Formula & Space group & Theory & Result \\
\hline
ZrTi3Fe2Al6 & R3m & PET-OMat-S (machine-learned potential) & shear modulus (VRH average) 73.80 GPa; polycrystalline Young's modulus (Hill) 184.1 GPa; maximum phonon frequency at Γ (simulation cell) 506.3 cm⁻¹; alloy formation enthalpy from the R-3m parent compounds Zr2FeAl3 and Ti2FeAl3 4.592 meV atom⁻¹; polycrystalline Poisson's ratio ν (Hill average) 0.247; isotropic aggregate V_P 6.966 km/s \\
SrPdBr6 & R-3 & PBEsol & shear modulus (VRH average) 7.81 GPa; polycrystalline Young's modulus (Hill) 21.35 GPa; C11 38.18 GPa; C12 19.51 GPa; C13 20.73 GPa \\